{"compound": "monoclinic SnZrSSe3", "space_group": "Pm", "method": "PBE+D3(BJ)", "remark": "doubtful", "mean density of states in a window of roughly ±0.2 eV centred on EF [states/eV per atom]": 0.179}
{"compound": "orthorhombic Ag3Sb", "space_group": "Pmm2", "method": "DFT-LDA", "mean density of states in a window of roughly ±0.2 eV centred on EF [states/eV per atom]": 0.272, "average electron speed at the Fermi level [10⁵ m/s]": 9.800}
{"compound": "monoclinic Pt3PdGeSi3", "space_group": "Pm", "system": "ε_[010] = -1%, uniaxial", "method": "DFT (PBEsol)", "mean density of states in a window of roughly ±0.2 eV centred on EF [states/eV per atom]": 0.247, "strain energy Es [meV per atom]": 0.592, "axial stress under uniaxial loading (tensile positive) [GPa]": -1.249}
{"compound": "tetragonal TaZrCu", "space_group": "I4mm", "method": "PW91", "mean density of states in a window of roughly ±0.2 eV centred on EF [states/eV per atom]": 0.931}
{"compound": "Sr2Ta2Ir4Ga", "space_group": "C2/m", "system": "on the lattice of Sr2Zr2Ir4Ga", "method": "DFT (PBE)", "mean density of states in a window of roughly ±0.2 eV centred on EF [states/eV per atom]": 0.529}
{"compound": "trigonal MoVS3Te", "space_group": "P3m1", "method": "DFT-LDA", "mean density of states in a window of roughly ±0.2 eV centred on EF [states/eV per atom]": 0.564, "maximum atom-resolved spin moment [μ_B]": 0.000, "spin polarization P close to the Fermi level [%]": -29.34}
{"compound": "orthorhombic HfNbTi2Si4", "space_group": "Pmmm", "method": "optB88-vdW", "mean density of states in a window of roughly ±0.2 eV centred on EF [states/eV per atom]": 0.553}
{"compound": "orthorhombic ordered VSi0.5Ge0.5", "space_group": "Pmmm", "method": "PW91", "mean density of states in a window of roughly ±0.2 eV centred on EF [states/eV per atom]": 0.736}
{"compound": "hexagonal Pd6GeSi2", "space_group": "P-6", "system": "ε_biax = -3% in the (0001) plane", "method": "DFT (PBE)", "remark": "doubtful: the k-mesh, or the interpolation on it, may be too coarse", "mean density of states in a window of roughly ±0.2 eV centred on EF [states/eV per atom]": 0.239}
{"compound": "rhombohedral HfNb3N4", "space_group": "R-3m", "method": "DFT (PBEsol)", "mean density of states in a window of roughly ±0.2 eV centred on EF [states/eV per atom]": 0.395}
{"compound": "Ga2B3N4As", "space_group": "R3m", "method": "r2SCAN+rVV10", "mean density of states in a window of roughly ±0.2 eV centred on EF [states/eV per atom]": 0.127}
{"compound": "tetragonal MnFeNi6", "space_group": "P4/mmm", "method": "DFT-LDA", "mean density of states in a window of roughly ±0.2 eV centred on EF [states/eV per atom]": 0.903, "spin polarization P close to the Fermi level [%]": -17.16, "maximum atom-resolved spin moment [μ_B]": 2.953}
{"compound": "trigonal ordered TiS0.5Se1.5", "space_group": "P3m1", "system": "in the Sn2SSe3 lattice", "method": "DFT-LDA", "remark": "doubtful", "mean density of states in a window of roughly ±0.2 eV centred on EF [states/eV per atom]": 0.306}
{"compound": "hexagonal Ca7La", "space_group": "P-6m2", "system": "ε_biax = -3% in the (0001) plane", "method": "r2SCAN meta-GGA", "mean density of states in a window of roughly ±0.2 eV centred on EF [states/eV per atom]": 1.356, "strain energy Es [meV per atom]": 12.21, "average in-plane normal stress (+ tensile, − compressive) [GPa]": -1.577}
{"compound": "tetragonal TiYAl2O6", "space_group": "P4/mmm", "method": "DFT (PBE)", "mean density of states in a window of roughly ±0.2 eV centred on EF [states/eV per atom]": 0.305, "spin polarization P close to the Fermi level [%]": 100, "maximum atom-resolved spin moment [μ_B]": 0.985}
{"compound": "tetragonal Mn3Zn2Al", "space_group": "P4/mmm", "method": "DFT (PBE)", "mean density of states in a window of roughly ±0.2 eV centred on EF [states/eV per atom]": 0.723, "spin polarization P close to the Fermi level [%]": -48.19, "maximum atom-resolved spin moment [μ_B]": 3.022}